Relaxed structures from a DFT study of Zn on Al's site near the interface of amorphous Al2O3 on amorphous InGa3Zn2O8

They can include metastable forms and reference structures, such as a clean host or a free molecule. Learned potentials proposed many of the starting structures, and made any amorphous part.

A periodic cell (Al103Ga60In20O316Zn41, charge -1), relaxed in HSE06:
540
Lattice="11 11 0 -11 11 0 0 0 25.3497" pbc="T T T"
Ga -2.631 3.917 0.216
O -3.142 9.357 0.217
O 7.865 9.356 0.231
Ga -2.629 14.926 0.215
O 0.276 9.898 0.266
O 0.279 20.895 0.275
In 2.532 3.894 0.388
In 2.531 14.893 0.386
O -5.38 7.183 0.718
O 5.636 7.188 0.747
Zn -3.488 11.297 0.683
Zn 7.526 11.302 0.692
Zn -7.406 11.683 0.665
Zn 3.595 11.688 0.672
Ga -1.423 9.084 0.912
Ga -5.455 16.241 0.942
Ga 5.542 16.235 0.942
Ga -1.419 20.082 0.926
Ga 3.413 7.322 0.996
Ga 3.431 18.322 0.984
O -2.068 5.475 1.147
O 3.686 5.46 1.117
O 3.684 16.457 1.12
In -0.042 6.183 1.224
O 1.494 7.71 1.18
O -5.219 14.184 1.191
O 5.784 14.184 1.195
O -2.064 16.482 1.152
In -0.035 17.187 1.239
O 1.508 18.71 1.183
O -2.018 2.845 1.6
Zn -0.07 2.878 1.647
O -2.013 13.854 1.593
Zn -0.065 13.883 1.649
O 0.34 0.99 1.729
O -7.725 10.13 1.745
O 0.337 11.994 1.723
O -8.035 13.306 1.664
O 2.964 13.313 1.673
O 3.272 10.136 1.752
Zn -9.566 9.691 1.887
Zn 1.431 9.698 1.877
O -2.031 10.539 2.13
O 8.972 10.537 2.144
O -4.727 11.354 2.189
O 6.274 11.353 2.188
O 0.723 4.485 2.336
O -1.142 7.794 2.307
O -1.136 18.796 2.331
O 0.717 15.49 2.357
Ga -4.959 13.099 2.607
Ga 6.034 13.096 2.611
O -7.078 7.818 2.744
O -5.021 5.509 2.782
Zn -2.707 6.411 2.765
O 3.905 7.818 2.752
O -5.023 16.507 2.787
Zn -2.711 17.415 2.769
O -3.763 8 3.101
O 7.234 7.997 3.13
Ga -0.725 11.39 3.115
Ga 10.282 11.387 3.122
Zn -2.325 3.665 3.273
Ga -5.397 7.288 3.304
Ga 5.591 7.288 3.298
Zn -2.314 14.678 3.266
Ga -8.186 13.021 3.445
Ga -7.16 9.892 3.455
Ga 3.827 9.895 3.464
In -3.721 10.006 3.462
In 7.269 10.006 3.469
Ga 2.811 13.031 3.454
O 0.358 9.843 3.573
O 0.364 20.842 3.589
O -6.357 13.541 3.846
O 0.929 6.739 3.891
Ga -0.311 8.089 3.939
O 7.266 13.441 3.94
O -3.725 13.455 3.928
O 4.642 13.543 3.855
Zn -6.253 15.575 3.888
Zn 4.755 15.578 3.894
O 0.938 17.742 3.909
Ga -0.305 19.088 3.965
Ga 1.242 4.828 4.067
O -8.148 11.365 4.138
O 2.841 11.374 4.142
Ga 1.247 15.832 4.087
O -1.01 1.822 4.284
O -2.321 5.232 4.298
Zn 2.781 7.149 4.314
O -1.002 12.835 4.274
O -2.313 16.239 4.303
Zn 2.797 18.145 4.288
O -5.591 9.766 4.383
O 5.398 9.772 4.39
O 1.747 2.96 4.56
O 1.748 13.967 4.577
O 3.082 5.213 4.652
O 3.091 16.218 4.662
O -2.401 10.683 4.942
O -8.054 8.927 5.005
O 2.929 8.941 5.009
O 8.591 10.665 4.958
O -5.88 7.224 5.133
O 5.093 7.229 5.13
Zn -9.415 10.342 5.118
Zn 1.562 10.358 5.111
Ga -2.707 12.524 5.198
Ga 8.288 12.508 5.209
O -1.048 8.014 5.582
Ga -5.538 13.46 5.552
Ga 5.468 13.461 5.56
O -5.111 15.262 5.608
O 5.888 15.267 5.61
O -0.987 19.025 5.638
O 0.496 4.691 5.803
O 0.513 15.7 5.83
Zn -0.325 2.907 5.863
Zn -0.301 13.9 5.861
Ga -6.397 8.857 5.954
Ga 4.581 8.857 5.963
O -4.371 12.171 6.111
O 6.627 12.166 6.131
In -3.215 4.978 6.196
In -3.208 15.979 6.198
Zn 4.79 5.857 6.387
Zn 4.786 16.866 6.399
O -2.267 2.852 6.488
In 2.411 3.856 6.5
Zn -0.297 6.349 6.527
O -2.253 13.853 6.489
In 2.423 14.858 6.526
Zn -0.266 17.34 6.591
In -1.902 9.58 6.688
In 9.084 9.566 6.707
O 0.495 10.305 6.662
O -6.975 13.445 6.721
O 4.043 13.461 6.741
O 0.567 21.293 6.701
O 4.512 10.447 6.984
O -6.485 10.453 6.972
O -3.933 9.188 7.21
O 7.065 9.176 7.236
O 1.325 7.099 7.315
O 0.935 2.472 7.441
Ga -4.716 10.828 7.367
Ga 6.277 10.817 7.385
O -1.828 5.712 7.453
O 0.948 13.465 7.45
O -1.834 16.73 7.461
O 1.297 18.072 7.506
O -4.713 6.027 7.644
O -4.711 17.019 7.628
O 3.598 5.092 7.702
Ga 0.825 8.752 7.736
O 3.609 16.102 7.725
O -6.803 8.059 7.761
O 4.183 8.057 7.774
Zn -9.531 11.601 7.78
Zn 1.437 11.564 7.804
Ga 0.832 19.765 7.803
O -2.151 11.254 8.102
O 8.845 11.258 8.08
O -0.913 8.778 8.416
Ga -6.578 12.923 8.43
Ga 4.431 12.94 8.454
In -2.97 13.219 8.471
In 8.015 13.204 8.465
O -0.914 19.871 8.491
Zn 2.811 6.703 8.597
Ga -7.162 9.797 8.646
Ga 3.824 9.804 8.662
O -4.892 12.175 8.687
O 6.103 12.164 8.709
Zn 2.864 17.711 8.705
In -4.854 7.844 8.759
In 6.144 7.822 8.774
O 1.983 9.607 8.827
O -8.977 9.534 8.923
O -7.87 11.744 8.881
O 3.141 11.763 8.89
Ga -5.568 15.83 8.914
Ga 5.422 15.851 8.929
O -3.91 3.985 9.027
O -3.894 14.994 9.037
Ga 0.346 2.733 9.218
Zn -2.255 5.098 9.21
Ga 0.356 13.776 9.214
Zn -2.243 16.142 9.231
O -1.382 3.2 9.507
O -1.372 14.233 9.519
O -5.552 9.72 9.612
O 5.445 9.7 9.618
O -6.535 14.306 9.622
O 0.246 0.87 9.692
O 0.237 11.91 9.701
O 4.474 14.323 9.653
O 1.596 3.948 9.819
Ga 9.585 10.933 9.781
Ga -1.424 10.978 9.81
O 1.596 14.999 9.821
O 4.875 6.29 9.937
Ga -1.551 7.916 9.888
Ga -1.533 18.93 9.941
O -6.174 6.312 9.955
O -3.279 7.378 9.978
O -3.247 18.324 9.975
O -1.061 6.22 10.38
O 1.863 6.981 10.379
Zn -9.076 11.067 10.383
Zn 1.936 11.168 10.394
O -0.964 17.252 10.367
Zn 6.258 11.23 10.578
Zn -4.735 11.256 10.559
O -2.806 12.036 10.572
O 8.197 11.988 10.563
O 2.09 17.948 10.643
Ga 3.073 3.352 10.823
Ga 3.065 14.393 10.825
O -1.221 9.487 10.947
O -1.204 20.488 11.003
In 0.669 5.411 11.092
In 0.722 16.446 11.173
O 2.921 9.832 11.285
O -8.034 9.819 11.368
O -8.569 12.767 11.534
O 2.423 12.819 11.531
In -1.89 2.559 11.671
Zn -3.142 6.313 11.731
Ga 4.52 6.332 11.736
Ga 2.116 8.266 11.698
In -1.867 13.61 11.673
Zn -3.137 17.324 11.77
Ga 4.444 17.376 11.769
O -0.041 3.502 11.946
Ga 2.201 19.294 11.932
O 3.603 4.646 12.018
O -0.028 14.575 11.982
O 3.554 15.691 12.05
O -2.794 4.441 12.145
O -5.681 12.025 12.076
O 5.292 11.974 12.098
O -2.782 15.463 12.174
O -4.916 6.9 12.411
O 6.106 6.904 12.457
Zn 3.689 11.029 12.606
Zn -7.317 11.159 12.561
O 3.409 7.427 12.676
Ga 1.086 1.568 12.845
Ga -1.139 9.092 12.806
O -0.685 12.14 12.826
Ga 1.099 12.592 12.84
O -0.693 1.089 12.851
O -2.512 7.862 12.931
O 0.614 8.309 12.904
Ga -1.127 20.119 12.865
O 3.512 18.478 12.99
O -2.471 18.856 12.962
O 0.641 19.336 13.027
O 0.571 5.639 13.185
O 0.604 16.666 13.29
Ga 6.18 12.841 13.42
Ga -4.804 12.857 13.424
Ga -4.259 8.248 13.532
O 1.959 11.104 13.527
Al 0.046 4.051 13.648
Ga 6.791 8.242 13.598
O -9.016 11.099 13.552
O -2.959 13.098 13.623
O 8.028 13.105 13.612
O -4.982 14.66 13.68
O 5.996 14.657 13.667
Al 0.058 15.071 13.702
Al -3.173 4.077 13.833
Zn 4.151 4.17 13.782
O -4.431 10.041 13.79
O 6.6 10.046 13.795
Zn 4.133 15.152 13.781
Al -3.165 15.088 13.865
O 1.296 2.892 14.073
O 1.308 13.897 14.086
Al 0.718 7.035 14.195
Al 0.698 18.059 14.306
O -1.267 10.043 14.378
O 9.738 10.028 14.454
O -1.437 4.025 14.588
Zn 3.743 7.576 14.603
Ga -1.538 11.965 14.576
Ga 9.467 11.95 14.609
O -1.438 15.002 14.612
O -3.478 5.603 14.787
Al -7.242 7.503 14.839
O -3.46 16.578 14.847
O 4.261 5.67 15.03
O 4.24 16.72 15.03
O -5.189 7.623 15.097
O -7.604 9.309 15.096
O 3.44 9.47 15.065
O -5.459 12.365 15.133
O 5.545 12.368 15.135
O 2.027 6.719 15.238
O -0.668 7.301 15.227
O 5.95 7.614 15.151
Al -8.966 10.486 15.181
Al 2.031 10.525 15.172
Al 6.509 10.845 15.336
Al -4.493 10.851 15.326
O 2.11 17.782 15.265
O -0.664 18.281 15.36
O 3.314 3.424 15.522
O 3.337 14.447 15.512
Al -5.087 5.803 15.632
Al -2.195 6.5 15.717
Al -5.099 16.825 15.657
Al -2.24 17.518 15.825
O -0.419 1.909 15.891
Al 1.514 2.544 15.855
Al 2.625 5.173 15.887
Al -1.002 9.002 15.853
O -2.892 11.371 15.911
O 8.102 11.393 15.918
O -0.424 12.909 15.893
Al 1.477 13.539 15.863
Al 2.591 16.134 15.899
O 0.695 9.68 16.041
Al -1.017 19.999 15.962
O -2.671 8.234 16.09
O -8.674 11.973 16.061
O 2.32 12.003 16.057
O 0.898 15.295 16.141
O 0.712 20.657 16.063
O 0.891 4.273 16.175
Al -6.17 13.717 16.185
Al 4.839 13.71 16.178
O -2.676 19.253 16.178
Al -1.075 3.587 16.396
Al -1.116 14.569 16.412
O -5.214 9.808 16.523
O 5.796 9.836 16.55
O -5.131 15.133 16.517
O 5.882 15.138 16.481
Al -4.343 8.228 16.736
Al -6.881 9.368 16.733
Al 4.121 9.359 16.692
Al 6.602 8.226 16.79
O -2.812 2.884 16.948
O -1.926 5.198 16.916
O -6.892 7.656 16.998
O -2.824 13.873 16.962
O -1.919 16.174 16.968
O -4.227 6.391 17.167
O 4.279 7.714 17.186
O -4.181 17.363 17.209
Al -3.586 4.427 17.351
Al -3.603 15.426 17.379
Al -2.92 12.212 17.48
Al 8.08 12.23 17.484
O 2.752 5.346 17.634
O -8.039 10.203 17.64
O 2.962 10.207 17.618
O 2.727 16.322 17.637
O -6.591 12.939 17.67
O 4.41 12.96 17.673
O 1.65 2.537 17.832
Al 1.215 9.62 17.779
O 1.645 13.542 17.827
Al 1.209 20.624 17.797
Al -8.224 12.033 17.931
Al 2.783 12.027 17.922
O -0.605 3.468 18.231
Al 1.287 4.371 18.206
Al 3.031 7.015 18.18
O 1.537 7.959 18.231
O -0.673 9.11 18.166
O -0.593 14.458 18.235
Al 1.271 15.351 18.241
Al 2.968 17.991 18.163
O -0.698 20.119 18.15
O -4.351 11.62 18.334
O 6.654 11.641 18.348
O 1.505 18.96 18.25
O -4.05 8.545 18.463
O 6.953 8.548 18.509
O -1.526 11.812 18.492
O 9.471 11.819 18.496
Al 0.035 1.821 18.567
O 0.224 5.746 18.577
O -10.004 11.208 18.613
O 1.001 11.205 18.613
Al 0.039 12.807 18.571
O 0.223 16.74 18.601
Al -3.632 6.842 18.927
Al -1.416 5.068 18.957
Al -0.121 7.445 18.954
Al -1.427 16.057 18.968
Al -3.639 17.847 18.956
Al -0.145 18.439 18.973
O -3.387 4.797 19.073
O -1.893 6.871 19.091
O -3.384 15.767 19.109
O -1.898 17.863 19.112
Al -5.757 12.552 19.213
Al 5.245 12.564 19.216
Al -4.508 10.071 19.386
Al 6.488 10.085 19.392
Al -1.421 10.246 19.357
Al 9.56 10.255 19.362
O -6.163 9.361 19.655
O 4.853 9.375 19.71
O -7.484 11.926 19.675
O 3.52 11.932 19.671
O 3.567 6.829 19.834
O 3.58 17.82 19.788
O 1.967 4.271 20.04
O 1.975 15.263 20.043
O 6.07 6.445 20.108
O -4.922 6.458 20.091
O -4.946 13.914 20.138
O 6.065 13.937 20.127
O -2.925 10.071 20.227
O 8.065 10.084 20.249
O 0.566 1.889 20.284
O 0.575 12.89 20.286
Al -9.92 11.147 20.494
Al 1.088 11.146 20.495
Al -4.751 15.704 20.521
Al 6.253 15.718 20.512
Al -5.983 7.841 20.642
O -8.798 9.74 20.6
O 2.209 9.744 20.61
O -5.161 11.466 20.627
O 5.843 11.496 20.639
O -1.117 4.711 20.683
O 0.308 7.493 20.678
Al 5.018 7.84 20.665
Al -7.123 10.463 20.678
Al 3.878 10.477 20.69
O -1.114 15.702 20.696
O 0.291 18.496 20.691
Al 3.03 5.49 20.81
O -0.462 10.333 20.799
Al 3.037 16.495 20.794
O -0.464 21.323 20.794
Al 1.409 3.062 21.214
Al 1.418 14.057 21.223
O 4.464 4.604 21.394
O 4.467 15.612 21.383
Al 0.155 5.828 21.527
Al 1.844 8.14 21.536
Al -4.33 12.828 21.477
Al 6.674 12.856 21.473
Al 0.155 16.823 21.537
Al 1.831 19.145 21.536
O -4.649 8.595 21.626
O 6.36 8.56 21.671
O 1.907 6.244 21.942
O -7.305 8.217 21.888
O 3.694 8.217 21.915
Al -3.287 9.575 21.889
Al 7.708 9.565 21.907
O 1.916 17.254 21.921
O -3.717 4.884 22.029
O -2.658 13.349 21.979
O 8.348 13.35 21.984
O -3.724 15.88 22.041
Al -2.026 4.229 22.147
Al -2.042 15.216 22.146
O -8.227 13.45 22.239
O 2.786 13.45 22.24
O -9.893 11.378 22.291
O 1.113 11.386 22.296
O 0.516 3.987 22.39
O 0.543 15 22.396
O -6.985 10.941 22.48
O 4.021 10.945 22.491
Al -0.27 10.171 22.6
Al -6.777 14.382 22.646
Al 4.228 14.394 22.645
Al -0.275 21.166 22.6
O -1.805 9.057 22.725
O -1.801 20.051 22.732
O -1.113 6.037 22.765
O -5.287 13.448 22.843
O 5.722 13.468 22.844
O -1.103 17.032 22.784
O -3.79 11.094 22.859
O 7.212 11.082 22.882
O 0.909 8.814 23.04
Al -8.424 11.829 23.035
Al 2.583 11.832 23.043
O 0.911 19.814 23.045
Al -4.341 5.768 23.437
O -5.906 6.405 23.442
Al -4.343 16.774 23.444
O 5.089 6.403 23.48
Al -1.664 7.472 23.538
Al -6.703 7.92 23.485
Al 4.299 7.923 23.505
Al -5.524 10.808 23.513
Al 5.479 10.806 23.526
Al 8.525 12.346 23.461
Al -2.47 12.358 23.461
Al -1.661 18.469 23.551
O -1.669 3.788 23.943
O -0.966 11.482 23.876
O 10.033 11.475 23.878
O -1.668 14.773 23.937
O -3.333 7.106 24.032
O -3.329 18.105 24.046
Al 0.096 3.974 24.057
O -5.54 9.151 24.149
Al 0.096 14.985 24.057
O 5.458 9.155 24.176
O -6.89 14.474 24.407
O 4.111 14.485 24.406
O 2.966 19.02 24.641
O 2.963 8.028 24.655
O -8.84 11.564 24.692
O 2.162 11.571 24.698
O -4.305 4.581 24.823
Al 1.127 8.386 24.778
Al -5.23 13.592 24.759
Al 5.772 13.6 24.758
O -4.3 15.583 24.827
Al 1.13 19.385 24.783
O -5.812 11.858 24.903
O 5.184 11.87 24.904
O -3.412 12.912 24.863
O 7.593 12.915 24.866
O 0.974 5.152 25.01
O -0.661 7.703 24.985
Al -4.348 8.184 25.048
O 0.971 16.158 25.021
O -0.657 18.703 24.999
O 0.566 2.599 25.062
Al 6.656 8.184 25.063
O 0.571 13.608 25.062
Al 0.446 0.754 25.21
Al 0.445 11.76 25.207
